HSE gives W substituting for Bi (site 2 of 2) in monoclinic BaBiO3 [C2/m] (1 in 6) (remark: doubtful: a missing or small moment may come from starting with too little spin, or none) a calculated gap between the highest occupied and lowest unoccupied levels of 0.000 eV. r²SCAN predicts that the Pt$_{Cu}$ defect in AgCuHgGeS$_4$ [I$\bar{4}$, tetragonal] (1 out of 4) has a calculated gap between the highest occupied and lowest unoccupied levels of 0.000 eV.